YZrO2N (space group Ibca) / r2SCAN meta-GGA / density 5.37 g/cm³ / energy above competing phases 79 meV/atom / cohesive energy 7.14 eV/atom
Fr2SrCdAt6 (space group I4/m) / r²SCAN+rVV10 / shear modulus 6 GPa / Young's modulus 15 GPa